Simulation summary

PtPBr in P3m1, trigonal, 2D form, 5-layer by DFT-LDA (remark: doubtful: it includes the strain energy of another functional's geometry) => cleavage energy 0.2 J/m²
antimony telluride (Sb$_{2}$Te$_{3}$) in R$\bar{3}$m, rhombohedral, 2D form, 2-layer by PBE+D3 => cleavage energy 0.4 J/m²
Sn$_{2}$SSe$_{3}$ in P$\bar{3}$m1, trigonal, 2D form, 2-layer by PBE+D3(BJ) => cleavage energy 0.4 J/m²
SnGe$_{3}$S$_{2}$Se$_{2}$ in Pm, monoclinic, 2D form, 2-layer by rVV10 => cleavage energy 0.6 J/m²
ZrTiTe4 in P2/m, sheet, 1 layer by DFT-LDA => cleavage energy 0.3 J/m²
germanium carbide (GeC) in P6$_{3}$/mmc, hexagonal, 2D form, 5-layer by rev-vdW-DF2 => cleavage energy 0.3 J/m²
Bi2Te2Se in R3m, sheet, 1 layer by DFT-LDA => cleavage energy 0.3 J/m²
BiAsSeTe$_{2}$ in R3m, rhombohedral, 2D form, 2-layer by PET-OMAD-S+D3(BJ) (machine-learned potential) => cleavage energy 0.8 J/m²
TaSe2 in P63/mmc, sheet, 2 layers by PBE+D3(BJ) => cleavage energy 0.6 J/m²
WMoS$_{4}$ in Pm, monoclinic, 2D form, 1L by PET-OMAD-S+D3(BJ) (machine-learned potential) => cleavage energy 0.9 J/m²
TlGaSeTe in R3m, rhombohedral, 2D form, 2-layer by PBE+D3(BJ) => cleavage energy 0.3 J/m²
Sn2GeSe6 in C2/m, sheet, 2 layers by PBE+D3(BJ) => cleavage energy 0.4 J/m²
MoTe2 in P21/m, sheet, 3 layers by PBE+D3(BJ) => cleavage energy 0.6 J/m²
VSn$_{2}$SSe$_{5}$ in Cm, monoclinic, 2D form, 2-layer by PBE+D3(BJ) => cleavage energy 0.4 J/m²
Bi$_{2}$Sb$_{2}$Se$_{3}$Te$_{3}$ in Pm, monoclinic, 2D form, 2-layer by PBE+D3(BJ) => cleavage energy 0.4 J/m²
W$_{2}$MoS$_{3}$Se$_{3}$ in Cm, monoclinic, 2D form, 2-layer by PBE+D3(BJ) => cleavage energy 0.6 J/m²
rhombohedral tungsten disulfide, 2D form, 3-layer by PET-MAD-S 1.6+D3(BJ) (machine-learned potential) => cleavage energy 0.5 J/m²
Hf2ZrSe6 in C2/m, sheet, 2 layers by MACE-MPA-0+D3(BJ) (machine-learned potential) => cleavage energy 0.5 J/m²
SnGeSb$_{4}$Se$_{8}$ in Cm, monoclinic, 2D form, 1L by PBE+D3(BJ) => cleavage energy 0.4 J/m²
Ga$_{2}$TeSe in P3m1, trigonal, 2D form, 3-layer by MACE-MPA-0+D3(BJ) (machine-learned potential) => cleavage energy 0.3 J/m²
Sn$_{3}$Ge$_{5}$S$_{4}$Se$_{4}$ in Pm, monoclinic, 2D form, 1L by r2SCAN+rVV10 => cleavage energy 0.5 J/m²
BiSbS$_{3}$ in C2/m, monoclinic, 2D form, 1L by r2SCAN+D3(BJ) (remark: doubtful: it includes the strain energy of another functional's geometry) => cleavage energy 0.3 J/m²
lead selenide (PbSe) in Cmcm, orthorhombic, 2D form, 4-layer by rev-vdW-DF2 => cleavage energy 0.4 J/m²
BiSbSeTe$_{2}$ in P2/m, monoclinic, 2D form, 1L by optB88-vdW => cleavage energy 0.4 J/m²
Mg$_{2}$ClBr$_{3}$ in P2/m, monoclinic, 2D form, 1L by SevenNet-0+D3(BJ) (machine-learned potential) => cleavage energy 0.2 J/m²
LiAuI$_{4}$ in P2$_{1}$/c, monoclinic, 2D form, 2-layer by PBE+D3(BJ) => cleavage energy 0.3 J/m²
ZrSe2 in P63/mmc, sheet, 2 layers by PBE+D3(BJ) => cleavage energy 0.4 J/m²
MnFeP$_{2}$Te$_{6}$ in R3, rhombohedral, 2D form, 1L by r2SCAN+rVV10 (remark: doubtful: it includes the strain energy of another functional's geometry) => cleavage energy 0.2 J/m²
2H-CdI2 in P-3m1, sheet, 2 layers by PBEsol+D3(BJ) => cleavage energy 0.4 J/m²
MoSeTe in C2/m, monoclinic, 2D form, 2-layer by PBE+D3(BJ) => cleavage energy 0.6 J/m²
zirconium disulfide (ZrS$_{2}$) in P6$_{3}$mc, hexagonal, 2D form, 2-layer by DFT-LDA => cleavage energy 0.3 J/m²
3R-molybdenum disulfide in R3m, rhombohedral, 2D form, 5-layer by PET-MAD-S 1.6+D3(BJ) (machine-learned potential) => cleavage energy 0.5 J/m²